First-principles data

formula & space group & method & result \\
\hline
Mg2HgZnO4 & Amm2 & MACE-MPA-0 (machine-learned potential) & lowest optical phonon at the zone centre (negative if imaginary) 33.32 cm⁻¹ \\
Na$_3$AsS$_3$ (sodium thioarsenite) & No. 161 & PET-MAD-S 1.6 (machine-learned potential) & energy of formation -1.03 eV per atom \\